Computed values

Compound & Symmetry & Case & Functional & Remark & ¹⁷⁷Hf isotropic hyperfine parameter a_iso [MHz] & Dipolar ¹⁷⁷Hf hyperfine coupling constant T (A∥ = a_iso + 2T) [MHz] \\
\hline
monoclinic HfO2 & P21/c & Ti on Hf's site next to interstitial O, charge -1, spin 1/2, about C1 symmetry, nucleus: Hf with 8 O at 2.05 to 2.33 Å, 2.12 Å from the atom with the most spin & PBEsol on HSE06 geometries & this charge is never the stable one; the isotropic part lacks core polarization & -20.4 & -0.50 \\
ordered Hf₀.₅Zr₀.₅O₂ & Pc & Al–Al complex (AlHf–AlHf), polar orthorhombic phase, Hf and Zr in alternate (001) planes, charge -1, spin 1/2, about C1 symmetry, nucleus: Hf with 7 O at 2.05 to 2.31 Å, 3.61 Å from the atom with the most spin & r²SCAN on HSE06 geometries & this charge is never the stable one; the isotropic part lacks core polarization & -8.68 & 0.48 \\